DFT results

1. V_Si near SiO₂/4H-SiC on the polar (0001) and (000-1) faces, SiC side of interface 2 between C-face 4H-SiC(000-1) and SiO₂, depth 6.4 Å, site with bonds to 4 C: r²SCAN (remark: one site in one model; a metastable level in HSE06; the defect moves or rebonds away from this site; a broken-symmetry spin state; the same calculation in HSE06 missed its lab check) position of the +1/0 charge transition level relative to the valence-band maximum of 4H-SiC 1.72 eV, position of the 0/-1 charge transition level relative to the valence-band maximum of 4H-SiC 1.17 eV
2. alpha-Ga₂O₃, Li at an interstitial site: DD-RSH-CAM (remark: a lower state may be missing; this method missed its lab check) q_max (stable charge states) 1 e, lowest stable charge state 0.00 e
3. beta-Si3N4 (P63/m), Cr on Si's site, neutral, 2 unpaired electrons, 1e20 defects/cm³: PBEsol (partly with r²SCAN force constants) + T-matrix and Boltzmann transport (remark: the same calculation in r2SCAN missed its lab check; leaves out scattering by the defect's spin or reorientation; this method makes the pure crystal's conductivity far too high) in-plane (⊥ c) lattice thermal conductivity at 300 K 66.8 W m⁻¹ K⁻¹, phonon thermal conductivity parallel to the c-axis at T = 300 K 125 W m⁻¹ K⁻¹
4. aqueous oxidation of the Si-H bond of Si(OSiH3)2(SiH3)-H (a cluster model of silicon's native oxide) by peracetic acid, extra explicit H2O: 3, etchant: 1 mol/L, reaction type: multistep oxidation: LC-ωPBE-D3(BJ)/SMD//B3LYP-D4 (remark: this method missed its lab check; the change with temperature is unreliable) log10 of the per-bond transition state theory rate in s⁻¹ at 80 °C in 1 M etchant -5.9
5. bare Ru(0001), surface Ru atom (bonded to H and 9 Ru, and to C of the adsorbate; level with the adsorbate-free surface's top heavy atom; one of 2 alike) beside intact adsorbed Ta(NMe2)5, coverage 0.99 per nm²: r²SCAN+rVV10 (remark: at best metastable, as a reacted form is lower) ruthenium–hydrogen bond length 1.93 Å, lower end of the Ru–Ru bond-length range 2.57 Å, longest Ru–Ru bond 2.75 Å, distance from surface Ru to the bonded C atom of the adsorbate 2.59 Å
6. In-Ga-Zn oxide (amorphous, 2:1:2 metal atomic ratio), O atom (bonded to 4 In at 2.11 to 2.46 Å), undefected host, quenched structure no. 2: LAK on r²SCAN geometries (remark: such values missed their lab check; a learned potential made the glass) NQCC C_Q for ¹⁷O -2.24 MHz
7. WN (Pm-3m): r²SCAN heat of formation -0.45 eV/atom [measured: WN (δ, WC-type, P-6m2): formation enthalpy -24.5 kJ/mol, or -0.127 eV/atom (298 K)]
8. amorphous SiO2 with 4.1 OH per nm², band of the Si-O stretch of OH bonded to Si (mixed with the bend of OH bonded to Si; motion of the slab's own bonds; the highest in wavenumber of 3 such; one mode per cell) at the reacting site after the step O-SiHCl2* + H2O → O-SiHCl(OH)* + HCl (earlier: SiHCl3 binds at O-H and loses Cl as HCl), 1.5 nm² cell: rev-vdW-DF2 (remark: one small patch, and a learned potential made the glass; the product may have lower forms) avg. bond length (stretching bonds) 1.622 Å
9. amorphous InGaZnO4 of low density (5.24 g/cm³), O atom (bonded to 1 In and 2 Ga; 3.34 Å from the defect) at interstitial H (charge +1; as a hydroxyl; nearest metals Ga at 2.5 Å, Ga at 2.6 Å, Zn at 2.6 Å, In at 2.7 Å and Ga at 2.9 Å): HSE06 on r²SCAN geometries (remark: such values missed their lab check; a learned potential made the glass) NQCC C_Q for ¹⁷O 4.77 MHz
10. diamond cubic Si (Fd-3m), Se on Si's site, charge +1, spin 1/2, about Td symmetry, nucleus: Si with 4 Si at 2.35 to 2.36 Å, 3.86 Å from the atom with the most spin, mean of 12 alike: HSE spin-up minus spin-down electron count in the atom's Voronoi cell 0.006 electrons, integrated p spin density inside the atomic PAW sphere 0.001 electrons
11. CoSi₂ (No. 225), random distribution of interstitial carbon, defect-to-lattice-site ratio 2.9:100, DFT site search used to set the initial position: GGA-PBEsol (remark: the interstitials may not be on their most stable site) root-mean-square displacement of atoms from their ideal lattice positions 0.14 Å, largest principal strain against the perfect crystal at equal volume (in any cell, uncertain by up to 2 points) 1.9 %, average CN (interstitial–Si) 2, average CN (interstitial–Co) 2
12. gas-phase reaction TiCl3 → TiCl2 + Cl: CCSD(T)//PBE0-D3(BJ) bond dissociation enthalpy (BDE) at 298 K 437.7 kJ/mol
13. an O vacancy with added H near the interface of amorphous Al2O3 on bixbyite In2O3(001), 0.1 Å into the amorphous Al2O3 from interface 1: HSE (remark: one site in one model; includes a wider rearrangement of the stack; the passivant doesn't stay bonded at the defect; not checked against measurements) binding energy of H relative to a free H atom (positive if bound), charge state +1 before and after binding 3.22 eV
14. Nb (No. 229), coherent twin boundary with (112) as the twin plane, at +2% equibiaxial in-plane strain, after lateral sliding from ideal registry: PBEsol on r²SCAN geometries (remark: not checked against measurements) planar fault energy 261 mJ/m²
15. e + SnCl₂(NH₂)₂ → Cl + SnCl(NH₂)₂+ + 2e (dissociative ionization, gas phase): PBE0-D3(BJ)//ωB97X-D3(BJ) (remark: not checked against measurements) 0 K thermochemical threshold energy 11.02 eV
16. unsupported 8-cation-layer (110) slab cleaved from ferroelectric o-Hf₀.₅Zr₀.₅O₂ (Pca21), P ∥ c, alternating Hf/Zr planes, 1 NH₃(ads)/37 Å² on each face: r²SCAN+rVV10 (remark: not checked against measurements) projection of the mid-slab polar displacement onto its bulk direction, normalized by the bulk magnitude 91 %, magnitude of the in-plane cation off-centering relative to the anions at the slab center 0.264 Å, magnitude of the relative cation–anion displacement along the surface normal in the middle of the slab 0.000 Å
17. zinc-blende BP (F-43m), S on P's site: r²SCAN Bader charge of the S atom in charge state +1 -1.15 e
18. m-HfO₂(-111) fluorinated to 18.3 F per nm², ligand transfer F* + AlCl(CH3)2 → CH3* + AlFCl(CH3), which hands CH3 to a top Hf atom (originally bonded to 5 F and 3 O), cell area 1.31 nm²: r²SCAN+rVV10 (remark: other bonds change too; the starting site has a lower form; the surface is metastable, as it has a lower form) zero-point energy contribution to the activation energy from the adsorbed state -0.01 eV, zero-point energy correction to the transition-state energy, relative to the separated reactants 0.04 eV, ΔE_ZPE for the reaction, from isolated reactants to isolated products 0.01 eV
19. gaseous (tert-butyl)tris(dimethylamido)tin (Sn(tBu)(NMe2)3), Sn atom (bonded to 3 N and C), free molecule: r²SCAN on r²SCAN+rVV10 geometries ground-state q_Bader(Sn) 1.92 e, Bader charge of Sn with the core hole (hole charge included) 2.08 e
20. Al₀.₈₃Sc₀.₁₇N in the flat-layer P6_3/mmc-type hexagonal structure (planarity imposed), 16.7% of cation sites occupied by In, zero stress, one Al₃₂Sc₈In₈N₄₈ special quasirandom structure (SQS): GGA-PBEsol (remark: not checked against measurements) E − Ewz 183.1 meV per formula unit
21. polar orthorhombic HfO₂ (space group Pca2_1) with 6.25% of the cations replaced by Al and 6.25% by Ta, film orientation (001), biaxial strain 0%, alloy model: one Hf₂₈Al₂Ta₂O₆₄ SQS, domain state: single, tensor axes: 1 = long axis, 3 = P direction from the fluorite reference: r²SCAN (remark: not checked against measurements) e33 piezoelectric coefficient -1.53 C/m², e31 piezoelectric coefficient -2.85 C/m², e32 piezoelectric coefficient -1.76 C/m², e15 piezoelectric coefficient -0.53 C/m², e24 piezoelectric coefficient 0.64 C/m²
22. the gas-phase dissociation GeMe3(CH2Ph)⁺ → GeMe3 + CH2Ph⁺: ωB97M-V//ωB97X-D3(BJ) (remark: not checked against measurements) dissociation energy at 0 K 2.40 eV
23. CaF₂(111) slab, reaction Ca(CH3COO)* + F* → Ca vacancy + CaF(CH3COO)(g) at a top Ca atom (originally bonded to 7 F), cell area 1.52 nm²: ωB97M-V//r²SCAN+rVV10 (remark: not checked against measurements) energy to desorb the etch product 6.09 eV
24. Σ85 (920)[001] symmetric tilt grain boundary in fcc Al: GGA-PBEsol (remark: not checked against measurements) work of separation 1.77 J/m²